Cl_O in amorphous In-Ga-Zn-O (In:Ga:Zn = 4:2:3), at an O site originally bonded to In at 2.05 Å, In at 2.10 Å, In at 2.11 Å, Fermi level at the conduction band minimum, against ½Cl2 and ½O2; HISS (remark: a learned potential made the glass; not checked against measurements; one site in one model; includes a lasting rearrangement of the glass); formation energy in charge state +1 1.96 eV
C49-TiSi2(021), Si-terminated, with one Si at 5.4 Å depth replaced by S, axes a < c < b; BEEF-vdW on rescaled rev-vdW-DF2 geometries (remark: the same calculation in rev-vdW-DF2 missed its lab check on pure metals; the real surface would probably be partly covered by its own adatoms); reaction energy for substituting S for Si, consuming H2S(g) and releasing H2(g) and Si(s) 0.52 eV
cubic Ga7AlAs8 (F-43m), interstitial carbon, an ordered alloy; DD-RSH-CAM; closest carbon–arsenic distance, charge state +1 1.79 Å; closest carbon–arsenic distance, charge state 0 1.84 Å; closest carbon–arsenic distance, charge state -1 1.90 Å; closest carbon–gallium distance, charge state -2 1.96 Å
Nb 6-atom cluster on the bare (001) face of tetragonal W2N (β-Mo2N-type), unreacted with the surface; r²SCAN+rVV10 (remark: this method missed its lab check; a larger cell may hold a lower, longer shape; rests on an intact structure that is metastable against reacting with the surface; the slab's magnetism may be an artefact; the surface is metastable, as it has a lower form); energy difference between heaped or upright and flat-lying structures (former minus latter) 0.58 eV
parallel-aligned 2L GaSe under interlayer sliding from AbbA-BccB to AbbA-CaaC stacking, at -4% biaxial strain, sites lettered from the bottom, anions in capitals; optB86b-vdW (remark: not checked against measurements; sensitive to the choice of valence shells); shear domain wall energy (Frenkel-Kontorova model) 0.650 eV/nm; EDW (tensile wall, FK model) 1.092 eV/nm; width of a tensile domain wall in the Frenkel–Kontorova model 8.03 nm
an extra Rh atom in amorphous SiO2 with one OH group to six Si, charge +1, mean over cells; PBEsol on r²SCAN geometries (remark: not checked against measurements; the glass is a bond-switching model); activation barrier for moving 10 Å from the ground-state site 0.88 eV
monolayer F-terminated Si(111) (one F per top Si atom) after uptake of a further 5.2 F atoms per nm², reaction 1/2 F2(g) → F(surface), 1.15 nm² cell; HSE06//r²SCAN+rVV10 (remark: r2SCAN+rVV10 missed its lab check on metals; a rebuilt layer, which a real surface needn't reach); average reaction energy from zero to this coverage -3.74 eV; coverage-averaged reaction energy, 3.5 nm⁻² → this coverage -3.93 eV
gaseous GeMeBr, name: bromo(methyl)germanium; binary-encounter-Bethe (BEB) theory on Hartree-Fock orbitals with an ωB97M-V threshold (remark: this method missed its lab check); peak total electron-impact ionisation cross-section 10.8 Å²
β-Si3N4(0001) surface terminated with 6.0 NH2 and 6.0 NH per nm², band of the antisymmetric Si-N stretch of N bonded to Hf and two Si (one mode per cell) at the reacting site before the step N-H* + N-HfCl3* → (N)2HfCl2* + HCl (earlier: HfCl4 binds at N-H and loses Cl as HCl), 1.5 nm² cell; rev-vdW-DF2; mean length of the bonds involved in the stretch 1.714 Å
N_Si–H complex near the SiO2/Si(001) interface (model 3), 7.3 Å into the Si from interface 1; DFT (r2SCAN) (remark: one site in one model; the passivant doesn't stay bonded at the defect; not checked against measurements); hydrogen binding energy at εF = ε_VBM(Si), taking interstitial H at a depth of 8.3 Å in Si as the reference (positive when binding is favourable) 1.66 eV; energy required to move the bound H to an interstitial site 8.3 Å into the Si when the Fermi level lies at mid-gap of Si 2.06 eV; binding energy EB in the n-type limit (EF at the Si CBM, reference: H interstitial 8.3 Å into the Si, positive means bound) 1.88 eV
alpha-Al2O3, substitutional rhenium impurity at the aluminum site, net spin 1 μB at charge -3 and 0 μB at charge -4; DD-r²SCAN (remark: one charge is never the lowest (negative U); an unsure charge correction; such values missed their lab check); lattice relaxation energy in charge state -3, starting from the relaxed structure of charge state -4 1.44 eV; dimensionless Huang–Rhys coupling constant S for the defect relaxing in charge state -3 from its charge -4 geometry 38; effective mode energy in charge state -3, one-dimensional -3/-4 configuration coordinate 30 meV; lattice relaxation energy in charge state -4, starting from the relaxed structure of charge state -3 1.28 eV; dimensionless Huang–Rhys coupling constant S for the defect relaxing in charge state -4 from its charge -3 geometry 27; effective mode energy in charge state -4, one-dimensional -3/-4 configuration coordinate 38 meV
reaction Ti(N(CH3)2)3(Cp)* → Ti(CH3NCH2)(N(CH3)2)2(Cp)* + H* on N/Ti-terminated TiN(100); harmonic transition-state theory on RPBE//rev-vdW-DF2 (remark: the barrier may be too low, as DFT didn't follow the whole path); 300 °C reverse rate constant per site at unit coverages, log10(k/s⁻¹) 2.9; common logarithm of the reaction probability per molecule striking the surface from the gas at 300 °C -34.1
monoclinic HfO2, calcium-nitrogen pair (Ca_Hf–N_O), charge +1, spin 1, on the O site with 3 Hf at a mean 2.08 Å, about C1 symmetry, nucleus: O with 4 Hf at 2.13 to 2.28 Å, 2.54 Å from the atom with the most spin; hybrid DFT (HSE06); l = 1 component of the spin population in the atom's PAW sphere 0.014 electrons
step N2H4* → NH2NH* + H* on COD-precovered Ru(0001) (1.3 COD/nm²), 1.59 nm² cell, cod: 1,5-cyclooctadiene; harmonic transition-state theory on rev-vdW-DF2 (remark: this method missed its lab check on clean surfaces' barriers); log10(kf/s⁻¹) at 200 °C 7.1; log10(kf/s⁻¹) at 300 °C 8.2; log10(kf/s⁻¹) at 400 °C 9.0; 300 °C reverse rate constant per site at unit coverages, log10(k/s⁻¹) 0.6
4H-SiC (P63mc), Be on Si's site next to S on C's site, 4H polytype, charge +1, spin 1/2, on the hexagonal site of Si and the quasi-cubic site of C, about C1 symmetry, nucleus: S with 1 Be at 2.09 Å and 3 Si at 2.17 to 2.19 Å, part of the defect, 3.08 Å from the atom with the most spin; PBEsol on HSE06 geometries; e²Qq/h of ³³S 9.80 MHz; N↑ − N↓ in the atom's Voronoi cell 0.020 electrons
zinc-blende BN, carbon-carbon pair (C_B–C_B), in its lowest form at each charge; DD-r²SCAN (remark: not checked against measurements); ε(+1/0) − Ev 4.60 eV; pressure coefficient of the (+1/0) charge transition level with respect to the valence band edge 16 meV/GPa; pressure derivative of the (+1/0) level depth below the conduction-band minimum -12 meV/GPa
wurtzite ZnO, substitutional rhenium impurity at the zinc site, charge +3, spin 1, about C3v symmetry, nucleus: O with 4 Zn at 1.90 to 2.00 Å, 4.36 Å from the atom with the most spin, mean of 6 alike; hybrid DFT (HSE06); isotropic ¹⁷O HFCC -1.07 MHz; anisotropic part b of the ¹⁷O hyperfine interaction (A∥ = a_iso + 2b) -0.35 MHz; ¹⁷O nuclear quadrupole coupling e²Qq/h -0.83 MHz; asymmetry parameter η 0.21; N↑ − N↓ in the atom's Voronoi cell 0.003 electrons; l = 1 component of the spin population in the atom's PAW sphere 0.002 electrons
an adatom of Ni on free-standing monolayer WS2 (2H) under 2% biaxial tension; r²SCAN+rVV10 (remark: such values missed their lab check); ε(+1/0) − Ev -0.16 eV; donor ionization energy (+1/0) 1.63 eV; vacuum-aligned ε(+1/0) -5.97 eV
ZnInGaO4 (R3m), P on O's site, ordered model, (3 Ga + 1 Zn)-coordinated O site, charge +1, P relaxed off the site, no free-carrier scattering, 1e20 defects/cm³; HSE06 (partly with r²SCAN force constants) + T-matrix and Boltzmann transport (remark: the same calculation in r2SCAN missed its lab check on dopants that give free carriers; the defect's scattering is probably a little low; the real, disordered material conducts heat much less well); average inverse relaxation time for phonon-defect scattering at 0.5 THz (force-constant change ΔK only) 0.062 ns⁻¹; average inverse relaxation time for phonon-defect scattering at 1 THz (force-constant change ΔK only) 1.2 ns⁻¹
bulk solid MgF2 (P42/mnm), etch reaction MgF2(s) + 2 CF3COOH(g) → Mg(CF3COO)2(g) + 2 HF(g); RPBE//r²SCAN+rVV10 (remark: only r2SCAN+rVV10 has a lab check's verdict); ΔE_overall per atom removed 2.36 eV
a-InZnO (In:Zn = 1:2), O atom (bonded to 1 In and 3 Zn; 3.77 Å from the defect) at interstitial H (charge -1; as a hydroxyl; nearest metals Zn at 2.5 Å, In at 2.8 Å, Zn at 2.9 Å, Zn at 3.1 Å and In at 3.1 Å); DFT (r2SCAN) (remark: such values missed their lab check; a learned potential made the glass; it may ionize in a larger cell; metals trap two of the electrons, and in HSE06 such forms are almost never as stable as charge +1); nuclear quadrupole coupling constant C_Q of ¹⁷O 1.22 MHz; electric field gradient asymmetry parameter 0.69
single Sr atom on freestanding graphene with an alternating N/O-substituted divacancy of 4 rim atoms, where it lands; r²SCAN+rVV10; QB(Sr) 1.62 e; Sr magnetic moment (Hirshfeld) 0.00 Bohr magnetons; total magnetic moment 0.0 Bohr magnetons; closest Sr–N distance 2.37 Å; closest Sr–O distance 2.41 Å; closest Sr–C distance 2.87 Å
cubic Al3Sc (Pm-3m), antimony diffusion via vacancies, on Al's site, paired with a vacancy of Al; optB86b-vdW on r²SCAN geometries (remark: not checked against measurements; activation energies built on it missed their lab check); migration energy for three-dimensional diffusion 1.09 eV; maximum saddle-point energy of the dopant-moving jumps, with the lowest dopant–vacancy pair as zero 0.93 eV
a-SiOCN (11 at.% H, Si40O40N18C10H14 supercell), reaction Si-O + HCl → Si-Cl + H-O of one molecule with one Si-O bond, at one 1.62 Å bond picked as typical, with the attacked Si bonded to 3 O and 1 N, and the leaving O to 2 Si at an angle of 120° to the bond; r²SCAN on r²SCAN+rVV10 geometries (remark: barely checked against measurements; the glass is a bond-switching model; probably about 0.2 eV too low, to judge by coupled cluster on molecules; the attacked bond doesn't fully break; a higher saddle may lie on the way); energy of the activated complex relative to the free gas and the bare glass 2.12 eV; ΔE‡ relative to the molecule's lowest minimum beside the bond 2.06 eV